At the r2SCAN level, Ir3CoSi2 (110) (Pmc21) (3.5 Å slab) (remark: doubtful) shows an E_vac − EF of 4.92 eV. At the PBEsol level, a gold dopant on a germanium site in Fe13Ge3 (Pm-3m) (sublattice concentration 1/6) shows a ΔE_sub of 1.72 eV. According to PBEsol, Ti2TaMo3 (P4mm) has an incompressibility of 194 GPa. According to r2SCAN, Rb4ICl7 (Amm2) (remark: doubtful) has an orientationally averaged effective hole mass (harmonic average) of 1.901 mₑ. At the HSE06 level, a neutral Cu-on-Sc antisite in Sc2ZrCoCu2Al3 (Amm2) (36-atom cell) shows a density of states N(E) averaged over approximately EF ± 0.4 eV of 0.573 states/eV per atom. According to HSE06, Co4Si3Ge (Cm) has a theoretical VBM–CBM gap of 0.00 eV. At the EV93 level, Sc6InAl5 (C2/m) shows a density of states N(E) averaged over approximately EF ± 0.4 eV of 0.530 states/eV per atom. At the HSE06+D3(BJ) level, Ge2SSe3 (Cm) shows a theoretical max. energy gap near EF of 2.156 eV and a theoretical energy separation between the highest filled and lowest empty states of 2.156 eV. According to HSE06, a neutral molybdenum interstitial in SrMo2Si2C (P4/mmm) (24-atom supercell, referenced to the pure elements) (remark: doubtful: it includes the strain energy of another functional's geometry) has an E_f of 4.50 eV. According to HSE06, TaNbVW9 (Imm2) has a mean atomic volume of 15.9 A^3/atom. According to r2SCAN+rVV10, a sulfur dopant on a fluorine site in MgTl2MnF6 (Fm-3m) (sublattice concentration 1/18) (remark: doubtful) has a ΔE_sub of 4.47 eV. According to PBEsol, SrRh2Ga2 (I4/mmm) has a density of states N(E) averaged over approximately EF ± 0.2 eV of 0.369 states/eV per atom, a shear modulus (VRH average) of 40.89 GPa, an aggregate Young's modulus Y (VRH) of 106.0 GPa, an elastic modulus C11 of 150.9 GPa, an elastic modulus C12 of 63.78 GPa and an elastic modulus C13 of 62.00 GPa.